V_O near the a-SiO<sub>2</sub>/a-InGaZnO<sub>4</sub> interface, model 2, 6.4 Å into the amorphous InGaZnO4 from interface 2, total charge 0, reaction: the O vacancy + H2 → 2 H on its cations | r2SCAN+rVV10 (remark: one path at one site in one model; HSE06 and r2SCAN have different tops; not checked against measurements) | transition-state energy, E<sub>TS</sub>, with the bare neutral site and H<sub>2</sub> in the gas phase as the energy zero: 1.56 eV